r2SCAN+rVV10 and r2SCAN gives Ba4O3 in P-43m (remark: signs depend on the cell's orientation) a piezoelectric coefficient e14 of -0.09 C m⁻².
r2SCAN+U and HSE06 gives V3W(PO4)6 in P1 (remark: signs depend on the cell's orientation) a piezoelectric coefficient e11 of 0.45 C m⁻², a piezoelectric coefficient e12 of -0.08 C m⁻², a piezoelectric coefficient e13 of 0.16 C m⁻², a piezoelectric coefficient e14 of 0.04 C m⁻², a piezoelectric coefficient e15 of 0.01 C m⁻² and a piezoelectric coefficient e16 of 0.03 C m⁻².